First-principles data

When Mo(110) with adsorbed cyclo-C(CH3)CH2CH2CHCHCH is calculated with rev-vdW-DF2, the zero-point energy change on adsorption is -0.11 eV, the net Bader charge on the adsorbate is -1.04 e, the work function change on adsorption (one adsorbate per 1.12 nm²) is -0.82 eV and the highest harmonic wavenumber of the adsorbate is 3049 cm-1.